DFT results

BaLa$_2$O$_4$ (space group Cmcm) by evGW0@PBEsol => computed band gap 4.2 eV
YSc$_3$P$_4$ (space group Pm$\bar{3}$m) by vdW-DF3-opt1 => arithmetic mean of the Voigt and Reuss shear moduli 65.62 GPa, VRH Young's modulus 161.2 GPa, formation energy referenced to the Fm$\bar{3}$m phases of ScP and YP 42.16 meV per atom, Poisson's ratio from the Hill-averaged bulk and shear moduli 0.228, v$_L$ (polycrystal) 7.066 km s⁻¹, transverse sound velocity v$_t$ of the polycrystalline aggregate 4.192 km s⁻¹